Calculated properties

According to DFT (r2SCAN), MgCuAl3 in No. 11 has a states at the Fermi level of 0.31 per eV per atom.
At the DFT (r2SCAN) level, Hf2NiGeSi in No. 12 shows a states at the Fermi level of 0.55 per eV per atom.